## GeSc2Se2Te2 in Imm2
PBE results
longest Te–neighbour distance in the first coordination sphere: 3.201 angstrom

## VPtTe$_4$ in P2/m, +1.5% uniaxial strain along [001]
PBE+D3(BJ) results
longest Te–neighbour distance in the first coordination sphere: 2.747 angstrom
mean ε$_{trans}$: -0.608 %

## Pt$_4$S$_3$Se$_4$Te in Pm, +2% biaxial strain in the (001) plane
rev-vdW-DF2 results
longest Te–neighbour distance in the first coordination sphere: 3.330 angstrom
out-of-plane strain normal to (001): -1.929 %

## InAlSe$_2$Te in Cm, +1.5% uniaxial strain along [100]
PBE+D3(BJ) results
longest Te–neighbour distance in the first coordination sphere: 3.326 angstrom
mean ε$_{trans}$: -0.361 %